Calculations on Cr on Si's site in α-quartz SiO2 (P3221) (charge -2, spin 2, about C2 symmetry, nucleus: O with 2 Si at 1.60 to 1.61 Å, 3.57 Å from the atom with the most spin, mean of 4 alike) with DD-PBE0 on HSE06 geometries yield an isotropic ¹⁷O hyperfine coupling a of -0.32 MHz, an axial ¹⁷O hyperfine coupling b (A∥ = a + 2b) of -0.27 MHz, a quadrupole coupling eQVzz/h of ¹⁷O of -5.71 MHz and a net spin on the atom (in its Voronoi cell) of 0.004 electrons.

Calculations on the As_Zr defect in monoclinic ZrO2 (P2_1/c) (charge 0, spin 1/2, about C1 symmetry, nucleus: O with 1 As at 2.15 Å and 3 Zr at 2.18 to 2.33 Å, 2.15 Å from the atom with the most spin) with r2SCAN on HSE06 geometries (remark: this charge is never the stable one; in a test radical the isotropic part was over 25% off the all-electron value) yield an isotropic ¹⁷O hyperfine coupling a of -64.0 MHz and an axial ¹⁷O hyperfine coupling b (A∥ = a + 2b) of -27.2 MHz.